[DFT (PBEsol)] ZrWSe4, sheet: mean nearest-neighbour (NN) spacing = 2.577 angstrom, thickness d from the bottommost to the topmost atom = 3.364 angstrom, lattice parameter a = 3.481 angstrom, unit-cell parameter b = 6.021 angstrom, ⟨d_NN⟩ (W site, 6-fold coordination) = 2.563 angstrom
[DFT (PBE)] BC2N (P2221), at 2 GPa: lattice parameter a = 3.595 angstrom, unit-cell parameter b = 3.644 angstrom, lattice parameter c = 3.601 angstrom, calculated density = 3.438 g/cm³, mean nearest-neighbour (NN) spacing = 1.553 angstrom, shortest bond length from C to its first coordination sphere = 1.539 angstrom
[BLYP] Na2PdC2 (P-3m1), at 2.5 GPa: volume = 17.8 Å³ per atom
[DFT (PBEsol)] B2 AlPd (Pm-3m), +1.6% uniaxial strain along [110]: volume = 14.2 Å³ per atom
[PW91] MnS (P63/mmc) (remark: doubtful): average DOS within approximately ±0.2 eV of the Fermi level = 0.404 states/eV per atom
[DFT (r2SCAN)] ordered Sn1.5Ge0.5C (P63mc): lattice parameter a = 3.784 angstrom, lattice parameter c = 19.19 angstrom, calculated density = 6.317 g/cm³, mean nearest-neighbour (NN) spacing = 2.270 angstrom, shortest bond length from Sn to its first coordination sphere = 2.199 angstrom, maximum distance from Sn to its first-shell neighbors = 2.281 angstrom
[DFT (PBEsol)] Ba2SnPbO6 (P4/mmm), -3% biaxial strain in the (100) plane, other dimensions held (remark: doubtful): average DOS within approximately ±0.2 eV of the Fermi level = 0.011 states/eV per atom
[PBE+D3(BJ)] Mg2H2GeO5 (Imm2) (remark: doubtful: it includes the strain energy of another functional's geometry): enthalpy of formation = -1.91 eV per atom